{"compound": "intermetallic VCrPt6", "space_group": "P4/mmm", "system": "-1.5% isotropic strain within the (001) plane", "method": "PBEsol", "net spin moment [μB per atom]": 0.49}
{"compound": "AgCrTeF2", "space_group": "P4/mmm", "system": "120° magnetic spiral", "method": "LDA", "net spin moment [μB per atom]": 0.00}
{"compound": "manganese tantalum niobium oxide Mn4TaNbO9", "space_group": "P3c1", "method": "HSE06", "net spin moment [μB per atom]": 1.33}
{"compound": "intermetallic Fe2In3", "space_group": "P-3m1", "method": "WC", "net spin moment [μB per atom]": 0.89}